Calculations on VCr2C2(011) surface [Cmcm, no. 63] with r2SCAN meta-GGA yield an E_surf of 2.2 J/m².
Calculations on ordered GaSb0.125As0.875(311) surface [F-43m, no. 216] with r2SCAN+rVV10 yield an E_surf of 0.9 J/m².
With GGA-PBEsol, we obtain for ordered Hg0.8Cd0.2Te0.2Se0.8 [I-4m2, no. 119] a bulk modulus B_0 of 49 GPa.
Calculations on VGa(101) surface [P4/mmm, no. 123] with BEEF-vdW, on RPBE's structures yield a COOH adsorption energy (BEEF-vdW) of -1.04 eV, a BEEF-vdW adsorption energy difference (COOH minus HCOO) of 1.07 eV and a HCOO adsorption energy (BEEF-vdW) of -2.11 eV.
Calculations on Ag2VO2(PO4) [C2/m, no. 12] with r2SCAN meta-GGA yield a density ρ of 5.36 g/cc, an energy above the convex hull of competing phases of -9 meV atom⁻¹ and an E_coh of 4.90 eV per atom.
With r2SCAN+rVV10, we obtain for InSn4Te5 [R-3m, no. 166] a net magnetic moment μ of 0.0 μB/atom.
Calculations on Li4Pr3Ge4 [Immm, no. 71] with r2SCAN meta-GGA (remark: 4f levels left out) yield a computed E_gap of 0.0 eV.
With r2SCAN+rVV10, we obtain for BiRuSb14Te24 [Cm, no. 8] a bulk modulus B_0 of 32 GPa.
With HSE06 hybrid DFT, we obtain for Sr2SiSe4 [P21/c] a computed E_gap of 3.2 eV.
Calculations on AgAlSnSe4 [I-4] with r2SCAN meta-GGA yield a bulk modulus B_0 of 32 GPa.
With r2SCAN meta-GGA, we obtain for F in an interstitial position in Bi2Mg4O9 [P-3c1, no. 165] (remark: with one O atom pushed out of its site) a V(host + one F atom) − V(host) of 10.4 Å3.
With the study of a defect (r2SCAN, against HSE06's band edges, with one trapped carrier's self-interaction removed), we obtain for Sr at the Y position in α-Y2Si2O7 a ΔH_f of the defect at E_F = E_VBM + E_g/2 in its most favorable growth limit of -0.24 eV.